crystal	symmetry	system	theory	result
IrRhCoCu	P3m1	(11-20) surface, 5.3 Å film	GGA-PBEsol	D(E) averaged from about 0.2 eV below to about 0.2 eV above E_F 1.336 states/eV per atom; spin polarization near the Fermi level -14.30 %; maximum site-projected spin moment 1.920 Bohr magnetons
Ta2Te3	No. 11	-	SCAN+rVV10	D(E) averaged from about 0.2 eV below to about 0.2 eV above E_F 0.346 states/eV per atom
GaZnCa6	No. 139	-	HSE	D(E) averaged from about 0.2 eV below to about 0.2 eV above E_F 0.560 states/eV per atom
TiAu2Zn2	Cmcm	(001) surface, 8.6 Å film	r²SCAN	D(E) averaged from about 0.2 eV below to about 0.2 eV above E_F 0.602 states/eV per atom